First-principles data

r2SCAN predicts that Ti2Pt2AlSb in I-42d has an effective mass of the hole polaron of 2.3 mₑ. r2SCAN predicts that MgIn2GeN4 in I-42m has an effective mass of the hole polaron of 1.5 mₑ. r2SCAN predicts that Cu2ZnSnS4 (copper zinc tin sulphide) in I-42m has an effective mass of the hole polaron of 0.74 mₑ. r2SCAN predicts that Cd4OS3 in Pmn21 has an effective mass of the hole polaron of 1.4 mₑ. r²SCAN+rVV10 and r²SCAN gives Ga4SnSb2Se in I-42m an effective mass of the hole polaron of 0.19 mₑ. r2SCAN predicts that InAsO4 (indium orthoarsenate) in Cmcm has an effective mass of the hole polaron of 6.4 mₑ. r2SCAN gives thenardite-type cadmium orthosilicate an effective mass of the hole polaron of 8.4 mₑ. r2SCAN predicts that chalcopyrite cadmium germanium diphosphide has an effective mass of the hole polaron of 0.29 mₑ. r2SCAN gives Sr3Al2MoO9 in P-3m1 an effective mass of the hole polaron of 3.7 mₑ. r²SCAN+rVV10 and r²SCAN gives Al2Te3 (dialuminum tritelluride) in Cc an effective mass of the hole polaron of 0.68 mₑ. r²SCAN+rVV10 and r²SCAN gives YMgScSe4 in Imma an effective mass of the hole polaron of 1.2 mₑ. r2SCAN predicts that Ba2Cu2ThS5 in C2/m has an effective mass of the hole polaron of 1.7 mₑ. r2SCAN predicts that In3AsO7 in C2221 has an effective mass of the hole polaron of 4.5 mₑ. r2SCAN predicts that Bi2Ti2O7 (bismuth pyrotitanate) in C2/m has an effective mass of the hole polaron of 5.4 mₑ. r²SCAN+rVV10 and r²SCAN predicts that K2Pd3Se4 in Fddd has an effective mass of the hole polaron of 1.8 mₑ. r2SCAN gives chalcopyrite CuInS2 in I-42d an effective mass of the hole polaron of 1.1 mₑ. r²SCAN+rVV10 and r²SCAN gives KBiSe2 in R-3m an effective mass of the hole polaron of 4.2 mₑ. r2SCAN gives Ba4InTaO8 in Cmmm an effective mass of the hole polaron of 6.4 mₑ. r²SCAN+rVV10 and r²SCAN predicts that CdZnTe2 in Cm has an effective mass of the hole polaron of 0.53 mₑ. r2SCAN gives Ti2NiRuSb2 in I-42d an effective mass of the hole polaron of 0.92 mₑ. r2SCAN gives Ag2Ga2TeS3 in C2 an effective mass of the hole polaron of 0.60 mₑ. r2SCAN gives BaTm2O4 in Pnma an effective mass of the hole polaron of 9.4 mₑ. r2SCAN predicts that Cd2Si2As3P in C2 has an effective mass of the hole polaron of 0.25 mₑ. r2SCAN predicts that BeSnAsP in Cc has an effective mass of the hole polaron of 0.28 mₑ.